Mo(s) formation from MoCl₄(g) and 2 BH₃(g) with 2 BHCl₂(g) and 2 H₂(g) as by-products; rev-vdW-DF2 (remark: this method missed its lab check, putting depositions too far uphill); electronic energy change of the reaction, ΔE: -3.10 eV; ΔG_rxn (200 °C, each gas at 1 bar): -3.57 eV; ΔG_rxn (300 °C, each gas at 1 bar): -3.65 eV; ΔG_rxn (400 °C, each gas at 1 bar): -3.73 eV
the reaction WO2Cl2(g) + 3 SiH4(g) → W(s) + SiCl2(g) + 2 SiO(g) + 6 H2(g); RPBE//rev-vdW-DF2 (remark: this method missed its lab check, putting depositions too far uphill); electronic energy change of the reaction, ΔE: 3.62 eV; ΔG_rxn (200 °C, each gas at 1 bar): 0.36 eV; ΔG_rxn (300 °C, each gas at 1 bar): -0.26 eV; ΔG_rxn (400 °C, each gas at 1 bar): -0.89 eV